Computed values

## InGaZnO$_{4}$ in a low-density amorphous state at 5.53 g/cm³, O atom (bonded to 2 In and 1 Ga; 3.31 Å from the defect) at interstitial H (charge +1; as a hydroxyl; nearest metals In at 2.6 Å, Ga at 2.6 Å, In at 3.0 Å, Ga at 3.0 Å and Zn at 3.5 Å)
DFT-r2SCAN results
remark: such values missed their lab check; a learned potential made the glass; includes a lasting rearrangement of the glass
C_Q (e²qQ/h) of ¹⁷O: 4.77 MHz
EFG asymmetry parameter η: 0.40